{"formula": "CsRbZn2P2", "sg": "P-3m1, #164", "xc": "vdW-DF3-opt2", "formation energy [eV/atom]": -0.46}
{"formula": "AgHg2GaSe4", "sg": "I-42m, #121", "xc": "AM05", "remark": "doubtful: it includes the strain energy of another functional's geometry", "formation energy [eV/atom]": -0.32}
{"formula": "LiYS2", "sg": "P-3m1, #164", "xc": "WC", "formation energy [eV/atom]": -1.88}
{"formula": "VWTi2Si4", "sg": "Pmm2, #25", "xc": "optB88-vdW", "remark": "doubtful: it includes the strain energy of another functional's geometry", "formation energy [eV/atom]": -0.20}
{"formula": "zinc monosulfide", "sg": "P4_2/mnm, #136", "measured": "ZnS (F-43m): formation enthalpy -205.98 kJ/mol (298 K, more stable of two crystalline forms)", "xc": "r²SCAN", "formation energy [eV/atom]": -0.95}
{"formula": "Na2La2Se3S", "sg": "Cm, #8", "xc": "mBEEF", "formation energy [eV/atom]": -1.98}
{"formula": "Hg2GeO4", "sg": "Fddd", "xc": "GGA-PBEsol", "formation energy [eV/atom]": -0.94}
{"formula": "Ag3TaS2Te2", "sg": "C2, #5", "xc": "GGA-PBEsol", "formation energy [eV/atom]": -0.21}